clean monoclinic HfO2(001) slab, surface O atom (bonded to 2 Hf; level with the adsorbate-free surface's top heavy atom) beside reacted Cl2 (split into Cl (on Hf) and Cl (on O)), coverage 0.95 per nm² by r2SCAN ΔSCF on r2SCAN+rVV10 geometries (remark: its lab check passed, but had no case like this; the surface is metastable, as it has a lower form; other products may be lower) → EB(O 1s) (adsorbate-free surface E_vac = 0, calibrated to one experimental line) 535.03 eV, EB(O 1s) − EB(substrate O 1s) -1.01 eV, initial-state contribution to the substrate-referenced oxygen 1s binding-energy shift -1.06 eV, final-state (screening) contribution to the O 1s binding energy shift from the substrate line 0.05 eV
In2O3 in the amorphous phase, O atom (bonded to 5 In; 2.35 Å from the defect) at an O vacancy holding one H (charge +1; as H on metal; the missing O was bonded to 3 In; nearest metals In at 2.1 Å, In at 2.2 Å, In at 2.3 Å, In at 3.1 Å and In at 3.2 Å) by r2SCAN meta-GGA (remark: not checked against measurements; a learned potential made the glass; without the cell's charged background, about 0.2 eV higher per unit of positive charge; with the core hole its sign may differ) → O 1s XPS binding energy shift (initial-state approximation) referenced to the mean of all O sites in the defect-free film 0.25 eV, O 1s binding energy shift without final-state effects, relative to the same atom in the absence of the defect 0.33 eV
CH3CCH_ads on iridium (100) by r2SCAN+rVV10//rev-vdW-DF2 (remark: the same calculation in rev-vdW-DF2 missed its lab check) → adsorption energy (negative values indicate binding) -4.03 eV, formation energy w.r.t. CH4(g) + H2(g) 1.28 eV
V_As–2H complex near the Al2O3/As-terminated In0.5Ga0.5As(001) interface, 1.1 Å into the In0.5Ga0.5As from interface 1, the upper As-terminated (001) face of In0.5Ga0.5As against Al2O3 by HISS (remark: one site in one model; shallow levels aren't counted) → q (E_VBM ≤ EF ≤ E_CBM, In0.5Ga0.5As) 1 e
Rh1 Si1 [Pnma, no. 62], vacancy-mediated Cr diffusion, on Rh's site, paired with a vacancy of Rh, axes b < a < c by RPBE on r2SCAN geometries (remark: not checked against measurements) → Eb(solute–vacancy), with Eb > 0 for attraction 0.14 eV
ZnBr2/SnS2 bilayer with CdI2-type ZnBr2 over SnS2, antiparallel, in AbC BaC stacking, sites lettered from the bottom, anions in capitals, strained to a common lattice by rev-vdW-DF2 (remark: not checked against measurements) → E_VBM − E_vac (top side) -6.878 eV, E_CBM w.r.t. the vacuum above the top surface -5.395 eV
Ru(0001) slab with H adatoms in threefold fcc sites at full monolayer coverage, C atom (in C12H31MoN4, which has no bond to the surface; bonded to 3 H and C; one of 6 alike) of reacted Mo(NtBu)2(NMe2)2 (turned into C12H31MoN4 (with H from the slab, with no bond to the surface)), coverage 0.63 per nm² by PBEsol ΔSCF on r2SCAN+rVV10 geometries (remark: not checked against measurements; other products may be lower; the hole is probably overscreened in this small cell; a charge-transfer final state, so the main line may lie higher) → core-level C 1s binding-energy shift (relative to C bonded to 3 H and C in gaseous Mo(NtBu)2(NMe2)2, after adding the adsorbate-free surface's work function) 0.95 eV
freestanding (101)-oriented ZrO2 thin film 5 cation layers thick, cut from the ferroelectric orthorhombic Pca2_1 phase, polar axis c, bare by r2SCAN on r2SCAN+rVV10 geometries (remark: not checked against measurements) → E_rel of the parent crystal (reference: bulk monoclinic P21/c) 50.0 meV per cation
α-cristobalite SiO2(101) with a surface NH2 density of 4.9 nm⁻², etch step (*O)SiF3 + HF(g) + HF(g) → *OH + HF(g) + SiF4(g) (HF breaking the last Si-O back bond, with a second HF as the proton's relay; once the site has reacted with 2 HF), 1.63 nm² cell by HSE06-D3(BJ)//r2SCAN+rVV10 (remark: r2SCAN+rVV10 missed its lab check on barriers; a higher saddle may lie on the way; a lower path may exist; the surface is metastable, as it has a lower form) → energy of the transition state with respect to the infinitely separated reactants 0.53 eV, reverse activation energy relative to the adsorbed products 1.34 eV
a single Co adatom on Zn(0001) by RPBE (remark: the same calculation in r2SCAN+rVV10 missed its lab check on metal adatoms; the adatom is metastable, as it's lower once it enters or rearranges the surface; functionals disagree on its spin) → energy change on adsorbing an isolated atom on the surface (negative if bound) -2.038 eV
β-Si3N4(0001) with a mixed termination of 6.0 OH nm⁻² and 6.0 NH nm⁻², etch step (*N)2(*NH)Si(OH) + H2O(g) + H2O(g) → (*N)(*NH)Si(OH)2 + *NH + H2O(g) (H2O breaking the Si-N back bond (to *N), with a second H2O as the proton's relay), 1.50 nm² cell by rev-vdW-DF2//r2SCAN+rVV10 (remark: not checked against measurements; a better way to the gas may need less; the surface is metastable, as it has a lower form) → E_des of the gaseous product 0.43 eV
Co_1 on Al(110) by r2SCAN+rVV10 (remark: the adatom is metastable, as it's lower once it enters or rearranges the surface) → energy change when the adatom swaps with a surface atom -0.603 eV
BH2 adsorbed on Rh(111) precovered with 1.3 hfac per nm², 1.57 nm² cell, hfac: hexafluoroacetylacetonate by RPBE//rev-vdW-DF2 (remark: the same calculation in rev-vdW-DF2 missed its lab check on clean surfaces) → formation energy w.r.t. BH3(g) + H2(g) -1.74 eV
the reaction Si3H8* → SiH3SiH2* + SiH3* on Ru/Si-terminated CsCl-type RuSi(110) precovered with 2.1 tmm per nm², 0.97 nm² cell, tmm: trimethylenemethane by RPBE//rev-vdW-DF2 (remark: a bond is so stretched that an adsorbate may be little more than its pieces; the barrier may be far too high, as the path may not begin at the reactant's lowest pose; the layer rearranges into a higher form than its reference, and a lower one may exist) → reverse barrier referenced to the products adsorbed separately 2.33 eV
transfer of CH2CHCH2 from adsorbed Ni(CH2CHCH2) to the Ni(111) surface, leaving a Ni adatom by optB88-vdW//rev-vdW-DF2 (remark: the same calculation in rev-vdW-DF2 missed its lab check) → barrier height from the adsorbed reactant to the transition state 0.46 eV
zinc-blende Si0.5Ge0.5 [F-43m, no. 216], Ga incorporated on the Si sublattice complexed with a H interstitial, an ordered alloy, charge -1, spin 1/2, about Cs symmetry, nucleus: Ge with 1 H at 1.72 Å, 2 Si at 2.36 Å and 1 Ga at 2.40 Å, 3.29 Å from the atom with the most spin by HSE06 hybrid DFT (remark: this charge is never the stable one; probably depends on the cell's size; the isotropic part lacks core polarization) → smallest-magnitude principal value of the ⁷³Ge hyperfine tensor -19.7 MHz, principal HFCC A(⁷³Ge), intermediate in magnitude -19.8 MHz, ⁷³Ge principal hyperfine coupling constant (largest in magnitude) -46.4 MHz